{"compound": "La5BiSe4", "space_group": "I4/m", "method": "PET-OMat-S (machine-learned potential)", "Hill shear modulus [GPa]": 26.44, "Young's modulus (Voigt–Reuss–Hill average) [GPa]": 69.23, "elastic constant C11 [GPa]": 130.5, "elastic constant C12 [GPa]": 36.26, "elastic constant C13 [GPa]": 15.96, "elastic constant C33 [GPa]": 146.9}
{"compound": "rhombohedral Zn5Cd2S5Se2", "space_group": "R3m", "method": "PET-OMat-S (machine-learned potential)", "Hill shear modulus [GPa]": 25.97, "Young's modulus (Voigt–Reuss–Hill average) [GPa]": 67.97, "elastic constant C11 [GPa]": 98.27, "elastic constant C12 [GPa]": 39.83, "elastic constant C13 [GPa]": 35.84, "elastic constant C33 [GPa]": 113.4}
{"compound": "rhombohedral FeV3TiZr", "space_group": "R3m", "method": "PET-OMat-S (machine-learned potential)", "Hill shear modulus [GPa]": 46.46, "Young's modulus (Voigt–Reuss–Hill average) [GPa]": 126.4, "elastic constant C11 [GPa]": 203.8, "elastic constant C12 [GPa]": 104.9, "elastic constant C13 [GPa]": 130.1, "elastic constant C33 [GPa]": 229.3}
{"compound": "monoclinic Al2InP2Sb", "space_group": "Cm", "method": "DFT (PBEsol)", "Hill shear modulus [GPa]": 34.88, "Young's modulus (Voigt–Reuss–Hill average) [GPa]": 89.32, "Poisson's ratio ν_H in the Hill approximation": 0.281, "Vickers hardness predicted by an empirical model [GPa]": 5.266, "isotropic aggregate V_P [km s⁻¹]": 5.367}
{"compound": "triclinic Cu3Na3Sb2Se2S6", "space_group": "P1", "method": "MACE-MPA-0 (machine-learned potential)", "Hill shear modulus [GPa]": 10.46, "Young's modulus (Voigt–Reuss–Hill average) [GPa]": 28.66, "Poisson's ratio ν_H in the Hill approximation": 0.369, "isotropic aggregate V_P [km s⁻¹]": 3.745, "S-wave velocity of the polycrystalline material [km s⁻¹]": 1.705, "Debye temperature from elastic constants [K]": 196.7}
{"compound": "monoclinic Nb2Li3S11", "space_group": "C2/c", "method": "PET-OMAD-S (machine-learned potential)", "Hill shear modulus [GPa]": 7.89, "Young's modulus (Voigt–Reuss–Hill average) [GPa]": 19.28, "Poisson's ratio ν_H in the Hill approximation": 0.221, "isotropic aggregate V_P [km s⁻¹]": 2.928, "S-wave velocity of the polycrystalline material [km s⁻¹]": 1.752, "Debye temperature from elastic constants [K]": 204.2}
{"compound": "tetragonal CrGeAl2", "space_group": "I4/mmm", "method": "PET-OMat-S (machine-learned potential)", "Hill shear modulus [GPa]": 48.18, "Young's modulus (Voigt–Reuss–Hill average) [GPa]": 125.3, "ω_max(Γ) of the simulation cell [cm-1]": 368.6, "Poisson's ratio ν_H in the Hill approximation": 0.301, "isotropic aggregate V_P [km s⁻¹]": 5.788, "S-wave velocity of the polycrystalline material [km s⁻¹]": 3.088}
{"compound": "tetragonal Pd3Fe", "space_group": "I4/mmm", "method": "MACE-MPA-0 (machine-learned potential)", "Hill shear modulus [GPa]": 65.76, "Young's modulus (Voigt–Reuss–Hill average) [GPa]": 174.8, "elastic constant C11 [GPa]": 215.5, "elastic constant C12 [GPa]": 152.7, "elastic constant C13 [GPa]": 143.3, "elastic constant C33 [GPa]": 220.1}
{"compound": "Kr", "space_group": "Fm-3m", "method": "r2SCAN+D3(BJ)", "Hill shear modulus [GPa]": 1.89, "Young's modulus (Voigt–Reuss–Hill average) [GPa]": 4.72, "elastic constant C11 [GPa]": 4.62, "elastic constant C12 [GPa]": 2.39, "elastic constant C44 [GPa]": 2.69}
{"compound": "LuMoN3", "space_group": "Ama2", "method": "PET-OMAD-S (machine-learned potential)", "Hill shear modulus [GPa]": 63.10, "Young's modulus (Voigt–Reuss–Hill average) [GPa]": 160.4, "Poisson's ratio ν_H in the Hill approximation": 0.271, "isotropic aggregate V_P [km s⁻¹]": 5.157, "S-wave velocity of the polycrystalline material [km s⁻¹]": 2.891, "Debye temperature from elastic constants [K]": 399.7}
{"compound": "Hg2Mg6S7Se", "space_group": "P3m1", "method": "MACE-MPA-0 (machine-learned potential)", "Hill shear modulus [GPa]": 16.46, "Young's modulus (Voigt–Reuss–Hill average) [GPa]": 44.61, "elastic constant C11 [GPa]": 75.25, "elastic constant C12 [GPa]": 45.23, "elastic constant C13 [GPa]": 36.04, "elastic constant C33 [GPa]": 77.98}
{"compound": "tetragonal Au3Ag5", "space_group": "P4/mmm", "method": "PET-MAD-S 1.6 (machine-learned potential)", "Hill shear modulus [GPa]": 26.89, "Young's modulus (Voigt–Reuss–Hill average) [GPa]": 73.81, "elastic constant C11 [GPa]": 139.5, "elastic constant C12 [GPa]": 65.70, "elastic constant C13 [GPa]": 84.90, "elastic constant C33 [GPa]": 117.7}
{"compound": "rhombohedral GaCu2AuLu4", "space_group": "R-3m", "system": "at the lattice parameters of Sc4AuCu2Ga", "method": "MACE-MPA-0 (machine-learned potential)", "Hill shear modulus [GPa]": 54.20, "Young's modulus (Voigt–Reuss–Hill average) [GPa]": 143.0, "elastic constant C11 [GPa]": 215.6, "elastic constant C12 [GPa]": 93.47, "elastic constant C13 [GPa]": 85.48, "elastic constant C33 [GPa]": 228.4}
{"compound": "tetragonal NbCs3O8", "space_group": "I-42m", "system": "at the lattice parameters of Rb3NbO8", "method": "MACE-MPA-0 (machine-learned potential)", "Hill shear modulus [GPa]": 18.16, "Young's modulus (Voigt–Reuss–Hill average) [GPa]": 49.16, "elastic constant C11 [GPa]": 96.39, "elastic constant C12 [GPa]": 57.17, "elastic constant C13 [GPa]": 35.90, "elastic constant C33 [GPa]": 69.04}
{"compound": "TiAgNiGa", "space_group": "F-43m", "method": "PET-OMat-S (machine-learned potential)", "Hill shear modulus [GPa]": 25.79, "Young's modulus (Voigt–Reuss–Hill average) [GPa]": 72.74, "elastic constant C11 [GPa]": 143.3, "elastic constant C12 [GPa]": 130.3, "elastic constant C44 [GPa]": 58.39, "Poisson's ratio ν_H in the Hill approximation": 0.410}
{"compound": "monoclinic Nb2Ru2C3", "space_group": "C2/m", "method": "MACE-MPA-0 (machine-learned potential)", "Hill shear modulus [GPa]": 104.3, "Young's modulus (Voigt–Reuss–Hill average) [GPa]": 269.2, "Poisson's ratio ν_H in the Hill approximation": 0.291, "isotropic aggregate V_P [km s⁻¹]": 6.442, "S-wave velocity of the polycrystalline material [km s⁻¹]": 3.499, "Debye temperature from elastic constants [K]": 510.4}